formula, space group, method, bulk modulus [GPa]
PbRhSr, C2/m, r2SCAN, 46